Calculated properties

| crystal | space group | theory | result |
|---|---|---|---|
| GaAl4P2As3 | Imm2 | PET-MAD-S 1.6 (machine-learned potential) | shear modulus (Hill average) 42.83 GPa; Young's modulus (Hill average) 107.0 GPa; Poisson's ratio (Hill average) 0.250; Vickers hardness (empirical estimate) 6.468 GPa; longitudinal speed of sound in a polycrystal 6.038 km/s; transverse speed of sound in a polycrystal 3.488 km/s |
| YCu3Al2 | Cmmm | PET-MAD-S 1.6 (machine-learned potential) | shear modulus (Hill average) 66.88 GPa; Young's modulus (Hill average) 165.0 GPa; Poisson's ratio (Hill average) 0.234; longitudinal speed of sound in a polycrystal 5.715 km/s; transverse speed of sound in a polycrystal 3.370 km/s; elastic Debye temperature 444.2 K |